Calculated properties

formula, space group, system, functional, remark, result
"amorphous Si2N2O (1.7 NH2/nm², 3.4 OH/nm², 3.4 NH/nm²)", -, "reaction O-[C3H9Si]* + MoO2Cl2 → O-MoOCl2(O[C3H9Si])* at a full inhibitor layer of (dimethylamino)trimethylsilane (bound by SiMe3(NMe2) + H* → SiC3H9* + C2H7N; 2.5 per nm²), 1.18 nm² cell", r²SCAN+rVV10, not checked against measurements; its edge-sharing tetrahedra may be unusually reactive; one patch of a glass that a learned potential made; the slab has a lower form, transition-state energy referenced to the reactants at infinite separation 1.29 eV; reaction barrier from the adsorbed state 1.75 eV; E(adsorbed products) − E(separated reactants) -0.26 eV
"Gd+Ta co-substituted ZrO2 with the tetragonal P42/nmc structure (cation-site fractions: 3.12% Gd, 3.12% Ta)", -, "stress-free, one quasi-random Zr30GdTaO64 cell", DFT-r2SCAN, not checked against measurements, smallest of the three pseudocubic lattice parameters 5.098 Å; intermediate pseudo-cubic cell parameter 5.102 Å; longest pseudocubic lattice parameter 5.237 Å
gaseous WCp(CO), -, name: carbonyl(cyclopentadienyl)tungsten, ωB97M-V//ωB97X-D3(BJ), a ground state's spin is unsure, ground-state spin multiplicity (2S + 1) 6
β-Si3N4, P63/m, "Mn on Si's site, charge -2, spin 5/2, about Cs symmetry, nucleus: Si with 4 N at 1.64 to 1.75 Å, 3.1 Å from the atom with the most spin", r²SCAN on HSE06 geometries, the isotropic part lacks core polarization, ²⁹Si isotropic hyperfine coupling constant -3.11 MHz; axial spin-dipolar term b of the ²⁹Si A-tensor (A∥ = a_iso + 2b) -0.42 MHz
gas-phase reaction SiF3(iPr-amd) → SiF3 + iPr-amd, -, "iPr-amd: N,N'-diisopropylacetamidinato", a collision-limit estimate on ωB97M-V//PBE0-D3(BJ), not checked against measurements, log₁₀ of the upper-bound high-pressure-limit rate coefficient in s⁻¹ at 200 °C -31.7; log₁₀ of the upper-bound high-pressure-limit rate coefficient in s⁻¹ at 300 °C -22.6; log₁₀ of the upper-bound high-pressure-limit rate coefficient in s⁻¹ at 400 °C -16.2
"near-interface V_S, amorphous SiO2 on 1L MoS2", -, "1.5 Å into the monolayer MoS2 from interface 2, at a site bonded to 3 Mo", HSE06+D3(BJ), one site in one model; one charge is only metastable; the defect moves or rebonds away from this site; includes a wider rearrangement of the stack; not converged with the cell's size; this method missed its lab check, "E(+2/+1) − Ev, 1L-MoS2 -0.14 eV; transition level below conduction band of monolayer MoS2 (+2/+1) 2.26 eV; defect level (+2/+1) above EV of a-SiO2 2.64 eV; EC − Et (+2/+1, a-SiO2) 4.83 eV"
gas-phase bond fission of WHF4 yielding WF4 + H, -, -, B2GP-PLYP-D3(BJ)//ωB97X-D3(BJ), not checked against measurements, 0 K bond dissociation energy 2.26 eV
gaseous MoCl3(OiPr), -, name: trichloro(isopropoxo)molybdenum, ωB97X-D3(BJ), -, zero-point energy correction 2.798 eV
"freestanding (001)-oriented ZrO2 thin film 8 cation layers thick, cut from the ferroelectric orthorhombic Pca2_1 phase", -, "polar axis c, 1×2 cell, with 1 × (O²⁻ added on the positive face and O²⁻ taken off on the negative face) per 53 Å² cell", r²SCAN+rVV10, "not checked against measurements; rough, as the bare film leaves this phase", total-energy difference from the pristine slab per charge pair introduced at the surfaces (negative = stabilizing) 1.977 eV
amorphous InGaZnO_x (In/Ga/Zn molar ratio 1/1/4), -, "Ga atom (bonded to 5 O; 3.72 Å from the defect) at an O vacancy (charge +2; the missing O was bonded to 1 In and 3 Zn; nearest metals Zn at 2.0 Å, Zn at 2.3 Å, In at 2.4 Å, Zn at 2.6 Å and Zn at 3.3 Å)", LAK on r²SCAN geometries, such values missed their lab check; a learned potential made the glass, C_Q (e²qQ/h) of ⁷¹Ga -13.0 MHz
clean Ge(001)-2×1, -, "reaction Si2H6(g) → Si2H5* + H* (dissociative adsorption; Si2H5 goes to the Ge atom and H to the Ga atom) at the two atoms of one dimer (bare Ge and bare Ga), 2.56 nm² cell", transition-state theory on HSE06-D3(BJ)//r²SCAN+rVV10, r2SCAN+rVV10 missed its lab check on barriers, log10 of the reaction rate per free site in s⁻¹ from the gas at 1 Torr and 300 °C 1.5; log10 of the reaction rate per free site in s⁻¹ from the gas at 1 Torr and 400 °C 1.6; log10 of the reaction rate per free site in s⁻¹ from the gas at 1 Torr and 500 °C 1.7; log10(k/s⁻¹) from the adsorbed state at 300 °C 6.0; log10(k/s⁻¹) from the adsorbed state at 400 °C 6.9; log10(k/s⁻¹) from the adsorbed state at 500 °C 7.6
MgAl2O4 spinel, Fd-3m, "N on O's site, in the growth that favours it most, with chemical potentials relative to the elements of -1.03 eV for N and -4.13 eV for O", r²SCAN with HSE06 band edges, an unsure finite-size correction; not checked against measurements, formation energy at the VBM for charge state +5 -0.58 eV; formation energy at the VBM for charge state +4 -1.11 eV; formation energy at the VBM for charge state +3 -0.48 eV
an α-In2Se3-type monolayer of Ga2Se3, -, "relaxed from a polar start, fourfold metal below and sixfold above", DFT-PBEsol, not checked against measurements, "cell parameter a 3.771 Å; thickness t between the top and bottom planes of atoms 6.30 Å; height of the middle anion above the metals' mean 0.378 Å; out-of-plane 2D polarisation (positive upwards) -10.42 pC/m; step in the planar-averaged electrostatic potential, upper vacuum minus lower -1.177 V"
amorphous InGaZnO_x (In/Ga/Zn molar ratio 4/1/1), -, "O atom (bonded to 3 In and 1 Ga; 2.50 Å from the defect) at an O vacancy (charge +2; the missing O was bonded to 4 In; nearest metals In at 2.2 Å, In at 2.2 Å, In at 2.7 Å, In at 3.4 Å and In at 3.7 Å)", HSE06 on r²SCAN geometries, such values missed their lab check; a learned potential made the glass; includes a lasting rearrangement of the glass, C_Q(¹⁷O) -2.19 MHz
yttrium palladium silicide (YPdSi), Pmmn, "r2SCAN structure, axes a < c < b", r²SCAN + SOC + Boltzmann transport with a constant mean free path, the same calculation in r2SCAN missed its lab check; so anisotropic that a polycrystal's value can lie far from the mean, apparent charge-carrier density from the modulus of the mean Hall constant at 295 K 1.55 ×10²² cm⁻³; 295 K Hall mobility per nm of MFP 1.55 cm²/(V s)
Ru(0001) (clean surface), -, "reaction [C2H5S]* + Hf(NMe2)4 → NMe2* + [C2H5S]Hf(NMe2)3 (Hf(NMe2)4 = tetrakis(dimethylamido)hafnium) at a full inhibitor layer of diethyl sulfide (bound by Et2S → C2H5S* + C2H5*; 2.5 per nm²), 1.57 nm² cell", r²SCAN+rVV10, not checked against measurements, reaction energy from the separated reactants to the separated products 2.11 eV
tetragonal (P42/nmc) HfO2, -, "clamped to the polar phase's (011) plane at 0% biaxial strain, in its own lowest orientation", DFT (LDA), the same calculation in r2SCAN+rVV10 missed its lab check; functionals disagree widely, "mean static dielectric constant at fixed strain 70.2; static permittivity normal to the film at fixed strain, with its fourfold axis in the film's plane 105.0; smallest eigenvalue of the static εr tensor at zero strain change 17.7; intermediate principal static κ at fixed strain 87.8; maximum principal value of the clamped static dielectric tensor (constant strain) 105.0"
hydroxylated α-Al2O3(0001) termination with 15.3 μ-OH/nm², -, "C atom (in C2H6AlO3; bonded to 3 H and O) of the adsorbed product of the step O-AlMe2* + O3 → O-AlMe(OOOMe)* (earlier: AlMe3 monomer binds at O-H and loses Me as CH4), coverage 0.73 per nm²", r²SCAN+rVV10, the product may have lower forms, C–H bond length 1.09 Å; C–O bond length 1.42 Å; height h above the top non-H atom of the adsorbate-free slab 3.2 Å
pair of neutral Sn and I atoms in vacuum, -, "lowest electronic state found, head-on collision, by centre-of-mass energy", scalar-relativistic r²SCAN, not checked against measurements, minimum approach distance at an energy of 1000 eV 0.739 Å; minimum approach distance at an energy of 3000 eV 0.532 Å
amorphous In-Ga oxide (In:Ga = 1:5), -, "Ga atom (bonded to 4 O at 1.85 to 1.91 Å), defect-free, quenched sample 1", DFT-r2SCAN, such values missed their lab check; a learned potential made the glass, C_Q (e²qQ/h) of ⁷¹Ga -21.3 MHz; quadrupolar asymmetry parameter ηQ 0.60
SiI3OC(CH3)(CHC(CH3)(O))(ads) → SiI2OC(CH3)(CHC(CH3)(O))(ads) + I(ads) on CoSi2(111) (Si-terminated), -, -, optB88-vdW//rev-vdW-DF2, "not checked against measurements; a lower, chelated state may have been missed", ΔE_rxn (species adsorbed separately) -1.41 eV
the gas-phase dissociation TaEtCl3⁺ (rearranged) → TaCl3 + C2H5⁺, -, -, ωB97M-V//ωB97X-D3(BJ), not checked against measurements; a ground state's spin is unsure; spin-contaminated, energy change on dissociation at 0 K 3.90 eV
oxygen-vacancy–hydrogen complex near the interface of an amorphous Al2O3 film on amorphous InGaZn4O7, -, 0.1 Å into the amorphous Al2O3 from interface 1, DFT-HSE06, one site in one model; the glass itself may hold the carrier; the passivant doesn't stay bonded at the defect; a nearby site is lower; a lower state of another sort isn't counted; includes a wider rearrangement of the stack; this method missed its lab check, defect level (+3/+1) above EV of a-InGaZn4O7 2.10 eV
perovskite LaAlO3, -, "(001) film at -1% biaxial strain, space group I4/mcm, pseudocubic axes a ≤ b", PBEsol on r²SCAN+rVV10 geometries, not checked against measurements, mean Born effective charge Z*aa of La 4.38 e; average Born dynamical charge of La along b 4.38 e; average Born effective charge of La along the c axis 4.60 e; mean Born effective charge Z*aa of Al 2.91 e; average Born dynamical charge of Al along b 2.91 e; average Born effective charge of Al along the c axis 2.91 e